Calculated properties

HSE06@PBE gives CLiNO (space group #8) a theoretical band gap of 6.19 eV.